Calculated properties

The recoil ejection of SiCl from the surface of pristine Si(100) in the p(2×2) buckled-dimer reconstruction after an uptake of 0.8 HCl nm⁻² (center-of-mass impulse on SiCl along the outward normal, with its Si atom 1.94 Å below the highest atom and 3 Si-Si bonds to the substrate, cell area 1.18 nm², T = 0 K) was studied in r2SCAN, where its mean length of its Si-Si bonds to the surface (before the kick) equals 2.38 Å, its Si-Cl bond length within the group (before the kick) equals 2.08 Å and its total QTAIM charge of the group prior to recoil equals -0.16 e.